First-principles data

Crystal; Symmetry; System; Functional; Result
Cs2V2As2S; Cmmm; -; r²SCAN+rVV10; magnetic moment 0.00 μB/atom
intermetallic ScCoPdIn; F-43m; -; r2SCAN; "volumetric mass density 8.16 g/cm3; E_compound − E_competing phases 42 meV atom⁻¹; crystal binding energy relative to isolated atoms 4.38 eV per atom; DOS(EF) 0.33 per eV per atom"
iron zirconium sulfide (Fe2ZrS7); Pmn2_1; -; r²SCAN+rVV10; cell volume per atom 16.9 A^3/atom
indium ruthenium oxide (InRuO4); P2/c; -; r2SCAN; magnetic moment 0.00 μB/atom
orthorhombic InVO4; -; -; r2SCAN; "rigidity modulus 45 GPa; Young's modulus E 116 GPa"
intermetallic Ta3MoMn4; Im-3m; -; anisotropic Eliashberg theory in PBEsol; Tc (aniso. Eliashberg) 0.2 K
CrTiMoO6; P42nm; -; r²SCAN+U; energy change from FM to the most stable non-FM ordering 12 meV per magnetic atom
KSiB3; R-3m; ion: K, by: vacancy, directions: 1; a search for hops corrected in HSE06 (with a learned potential, which alone relaxed some or all structures); Em(V_K) along the lowest-barrier path (HSE06) 1.27 eV
cation-ordered rock-salt Li3NbO4; -; element: Li; r2SCAN; specific capacity Q at full Li insertion 214 mAh/g
Mg2AsBr; I-42d; -; r2SCAN; enthalpy of formation -0.97 eV per atom
vanadium thallium hydride (VTlH); I4/mmm; -; r2SCAN; magnetic moment 0.00 μB/atom
intermetallic Ti4MnIn2Ga; Pmmm; (0 1 0) facet; r2SCAN; surface energy 1.63 J/m^2